First-principles data

| compound | system | theory | remark | +2/0 CTL relative to the In₀.₅Ga₀.₅As VBM [eV] |
|---|---|---|---|---|
| V_O near the interface of Al₂O₃ with cation-terminated In₀.₅Ga₀.₅As(001) | 4.5 Å into the amorphous Al2O3 from interface 2, the lower cation-terminated (001) face of In0.5Ga0.5As against Al2O3, at a site bonded to 3 Al | r²SCAN | one site in one model; one charge is only metastable; a lower structure may be missing; the same calculation in HSE06 missed its lab check | 1.77 |